DFT results

We ran r²SCAN on Dy5Tl4 in P63/mcm, hexagonal (remark: 4f moments left out) and found that its total magnetic moment per atom is 0.00 μB per atom.
When Gd5Pd2Sb in I4/mcm, tetragonal is calculated with r²SCAN, the enthalpy of formation is -0.78 eV/atom.
When a Br atom occupying a Se lattice site in Zn4TeSe3 in R3m, rhombohedral is calculated with a hydrogen-like model (on r2SCAN+rVV10's band mass) (remark: a hydrogen-like estimate), the donor level below the CBM (HSE06) is 0.02 eV and the HSE06 energy separation between the deepest defect level and the nearest band edge is 0.02 eV.
When ScRh2Sn2 in Pmmn, orthorhombic is calculated with r²SCAN, the volume per atom is 19.1 Å^3/atom.
We ran r²SCAN on a (11-20)-oriented Nb3Se4 surface in P63/m, hexagonal and found that its specific surface energy is 0.73 J m⁻².
When YAgSi in P-62m, hexagonal is calculated with r²SCAN, the enthalpy of formation is -0.64 eV/atom.
We ran r2SCAN+rVV10 on a (110)-oriented GaSb15Br48 surface in Cm, monoclinic and found that its specific surface energy is 0.16 J m⁻².
We ran r2SCAN+rVV10 on Ca2PrPd3 in Cmmm, orthorhombic (remark: 4f moments left out) and found that its total magnetic moment per atom is 0.00 μB per atom.
We ran r2SCAN+rVV10 on Nd5As2O10Cl in C2/m, monoclinic and found that its enthalpy of formation is -3.11 eV/atom.
We ran GGA-PBEsol on Ba15CuHf16O48 in I4mm, tetragonal (remark: the magnetic order is undecided) and found that its total magnetic moment per atom is 0.01 μB per atom.
We ran the study of doping limits (r2SCAN, against HSE06's band edges) on GeO in P212121 and found that its CBM energy minus n-type Fermi-level pinning energy is 0.26 eV.
We ran HSE06, as a correction to r2SCAN on a (10-10)-oriented langasite-type Ca3Ga3TaSi2O14 surface and found that its electron affinity χ calculated with HSE06 is 2.94 eV and its ionisation potential at the HSE06 level is 8.79 eV.
We ran r²SCAN on a neutral S vacancy in AgCuCdSiS4 in I-4 and found that its total magnetic moment change ΔM upon vacancy formation is 0.00 μ_B.
We ran r2SCAN+rVV10 on a (041)-oriented AgZn2F5 surface in Cmcm, orthorhombic and found that its specific surface energy is 0.61 J m⁻².
When AgZn2GaSe4 in I-42m, tetragonal is calculated with r²SCAN, the total magnetic moment per atom is 0.00 μB per atom.
We ran r2SCAN+rVV10 on BiNbO4 in I41/a, tetragonal and found that its volumetric mass density is 7.66 g/cm3 and its cohesion energy is 5.79 eV/atom. As measured, BiNbO4 (phase not stated) has a density of 7.297 g/cm³ (from XRD lattice parameters).
We ran r²SCAN on La7Ga16TaO36 in P1, triclinic and found that its rigidity modulus is 53 GPa and its Young's modulus of elasticity is 142 GPa.
We ran BEEF-vdW against the same mixture relaxed again on AgHg2AlS4 in I-42m, tetragonal (compare: mixture) and found that its reaction energy for formation from competing phases with the BEEF-vdW functional is 30 meV atom⁻¹.
When HfMoZn4 in F-43m, cubic is calculated with r²SCAN, the enthalpy of formation is -0.20 eV/atom.
When the (110) surface of pyrite-type GeN2 in Pa-3 is calculated with r2SCAN+rVV10, the specific surface energy is 3.08 J m⁻².
When Cs2SrTa2O7 in I4/mmm, tetragonal is calculated with r²SCAN, the volume per atom is 16.2 Å^3/atom.
We ran r2SCAN+U on CaCrF6 in R-3, rhombohedral and found that its rigidity modulus is 16 GPa and its Young's modulus of elasticity is 33 GPa.
We ran GGA-PBEsol on Nb12InSn3 in Pmmm, orthorhombic and found that its total magnetic moment per atom is 0.00 μB per atom.
When a (10-13)-oriented MgSiTeO6 surface in P-31c, trigonal is calculated with r²SCAN (remark: may be polar), the specific surface energy is 1.34 J m⁻².
We ran r²SCAN on pyrite-type PtBi2 in Pa-3, cubic and found that its rigidity modulus is 33 GPa and its Young's modulus of elasticity is 90 GPa.
When a (30-2)-oriented Fe8Ni surface in C2/m, monoclinic is calculated with r²SCAN, the work function Φ is 4.12 eV.
We ran r2SCAN+rVV10 on the (001) surface of YScO3 in Pnma and found that its specific surface energy is 1.70 J m⁻².
When Rb16K7CuRh8Cl48 in Cm, monoclinic is calculated with GGA-PBEsol, the rigidity modulus is 6 GPa and the Young's modulus of elasticity is 15 GPa.
We ran r²SCAN on a (11-21)-oriented Nb5N6 surface in P63/mcm, hexagonal and found that its specific surface energy is 2.27 J m⁻².
We ran r²SCAN on YAsS in Pnma, orthorhombic and found that its rigidity modulus is 60 GPa and its Young's modulus of elasticity is 146 GPa.
When the neutral La vacancy in LaCuOSe in P4/nmm, tetragonal is calculated with r²SCAN, the total magnetic moment change ΔM upon vacancy formation is 0.00 μ_B.
We ran an estimate of Ce³⁺'s light (r2SCAN+U ΔSCF and a learned potential's force constants, scaled to measurement) on Ca3HfSi2O9 in P21/c, monoclinic and found that its predicted energy of the 5d–4f luminescence of Ce³⁺ is 3.10 eV.